Computed values

Al2Ti3 [R-3m] | DFT-r2SCAN | density of states N(E) averaged over approximately EF ± 0.4 eV: 0.625 states/eV per atom | spin polarization around the Fermi energy: -10.33 % | maximum site-projected spin moment: 0.847 Bohr magnetons
Cu3GaGe4Y2 [C222], Li dopant on a Cu site (4-fold site), 1 in 9 | DFT-HSE06 | density of states N(E) averaged over approximately EF ± 0.4 eV: 0.149 states/eV per atom